Calculated properties

crystal & space group & system & lab value & method & remark & E$_{vac}$ − E$_{F}$ [eV] \\
\hline
orthorhombic Rh$_{2}$Si(001) surface & Pnma, no. 62 & outer planes as cut: Rh/Si/Rh/Rh at depths of 0.0/0.3/0.9/1.7 Å, axes: 5.5 × 3.9 × 7.4 Å & - & r2SCAN+rVV10//rev-vdW-DF2 & not checked against measurements & 4.8 \\
tetragonal zirconium trialuminide (ZrAl$_{3}$) & I4/mmm, no. 139 & (112) surface plane, outer planes as cut: AlZr/Al2/AlZr/Al2 at depths of 0.0/0.7/1.4/2.1 Å, axes: 4.0 × 4.0 × 17.3 Å & ZrAl3 (phase not stated): work function = 3.31 eV (1400 K, approximate) & RPBE//rev-vdW-DF2 & not checked against measurements & 4.0 \\
single pseudomorphic atomic layer of Nb on Mo(110) & - & - & - & RPBE & the added element's arrangement is assumed & 4.4 \\
Ta(110) with Ni in a quarter of its top layer & - & - & - & RPBE & the added element's arrangement is assumed & 4.2 \\
cobalt disilicide (CoSi$_{2}$) & - & (335) surface plane, fluorite structure, unreconstructed, terrace ending in a whole Si-Co-Si layer, vicinal to (111), lowest-energy edge termination in PBEsol at midway chemical potentials, whose least coordinated atom is Si with 5 neighbours, with 1 more Si atom per period than the crystal and its terraces would have & - & LDA on rescaled PBEsol geometries & not checked against measurements & 5.0 \\
hexagonal elemental ruthenium (Ru) & P6$_{3}$/mmc, no. 194 & (20-21) surface plane, unreconstructed, terrace ending in a close pair of planes, vicinal to (10-10), lowest-energy edge termination in PBEsol, whose least coordinated atom is Ru with 8 neighbours & Ru (hcp, P63/mmc): work function = 4.52 eV (photoelectric) & RPBE on rescaled PBEsol geometries & not checked against measurements & 4.7 \\
bare tetragonal W2N(001), of the β-Mo2N type & - & - & - & RPBE & the surface is metastable, as it has a lower form & 3.7 \\
tetragonal tungsten silicide (WSi$_{2}$) & I4/mmm, no. 139 & (101) surface plane, outer planes as cut: Si/W/Si/Si at depths of 0.0/1.0/2.0/3.0 Å, axes: 3.2 × 3.2 × 7.9 Å & WSi2 (I4/mmm): work function = 4.7 eV (approximate mid-value of reported values) & optB88-vdW//rev-vdW-DF2 & not checked against measurements & 5.2 \\
cubic rhodium aluminide (RhAl) & Pm-3m, no. 221 & (210) surface plane, outer planes as cut: Rh/Al/Rh/Al at depths of 0.0/0.7/1.3/2.0 Å & - & optB88-vdW//rev-vdW-DF2 & not checked against measurements & 4.6 \\
orthorhombic dinickel silicide (Ni$_{2}$Si) & Pnma, no. 62 & (111) surface plane, outer planes as cut: Ni/Ni/Ni/Ni at depths of 0.0/0.1/0.3/0.4 Å, axes: 5.0 × 3.7 × 7.0 Å & Ni2Si (Pnma): work function = 4.79 eV (polycrystal) & RPBE//rev-vdW-DF2 & not checked against measurements & 4.5 \\
tetragonal vanadium trialuminide (VAl$_{3}$) & I4/mmm, no. 139 & (211) surface plane, outer planes as cut: Al/Al/V/Al at depths of 0.0/0.4/0.8/1.2 Å, axes: 3.8 × 3.8 × 8.3 Å & - & r2SCAN+rVV10//rev-vdW-DF2 & not checked against measurements & 4.6 \\
CoSi & P213 & (110) surface, outer planes as cut: Si/CoSi/Co/Co at depths of 0.0/0.6/1.2/1.5 Å & CoSi (P213): work function = 4.87 eV (polycrystal) & r2SCAN+rVV10//rev-vdW-DF2 & not checked against measurements & 5.1 \\
Al3Sc & - & (221) surface, L12 structure, unreconstructed, vicinal to (111), second lowest-energy edge termination in PBEsol at midway chemical potentials, whose least coordinated atom is Al with 7 neighbours, with 0.33 fewer Sc atoms per period than the crystal and its terraces would have & - & RPBE on rescaled PBEsol geometries & not checked against measurements & 4.0 \\
single pseudomorphic atomic layer of Pt on W(110) & - & - & - & PBEsol & the added element's arrangement is assumed & 5.0 \\
cubic nickel monoaluminide (NiAl) & Pm-3m, no. 221 & (4 4 -1) facet, unreconstructed, vicinal to (110), lowest-energy edge termination in PBEsol at midway chemical potentials, whose least coordinated atom is Al with 7 neighbours, with 0.5 more Al atoms per period than the crystal and its terraces would have & - & PBEsol & not checked against measurements & 4.7 \\
Cu(111) under 1.5% of biaxial tension & - & - & - & r2SCAN+rVV10 & - & 4.9 \\